Computed values

## substitutional C on the Si site with added H near the SiO2/4H-SiC{0001} interface, 1.4 Å from the SiO2/4H-SiC(000-1) C-face interface (interface 2), on the 4H-SiC side
TASK results
remark: one site in one model; the same calculation in HSE06 missed its lab check
transition level above valence band of 4H-SiC (+1/0): 1.39 eV
transition level above valence band of 4H-SiC (0/-1): 2.41 eV